Formula & Case & Theory & Remark & Isotropic hyperfine interaction with the indium-115 nucleus [MHz] & ¹¹⁵In HFCC (smallest-magnitude principal component) [MHz] & Second-strongest principal hyperfine coupling to the indium-115 nucleus [MHz] & Principal value of A(¹¹⁵In) with the largest magnitude [MHz] \\
\hline
amorphous InGaZnO$_{4}$ quenched at 270 K/ps & In atom (neighbours O at 2.06, 2.15, 2.20, 2.37 and 2.37 Å; nearest metal Ga at 3.30 Å; 4.27 Å from the defect) at an O vacancy (charge +1; the missing O was bonded to 1 In and 2 Zn; nearest metals Zn at 1.9 Å, Zn at 2.0 Å, In at 2.7 Å, Ga at 3.6 Å and Zn at 3.6 Å) & HSE06 on r2SCAN geometries & not checked against measurements; a learned potential made the glass; this method's Ga and In couplings were 30 to 70% too small in two measured radicals; the isotropic part lacks core polarization; this form is never the stable one in HSE06 & 58.8 & 57.7 & 57.9 & 61.0 \\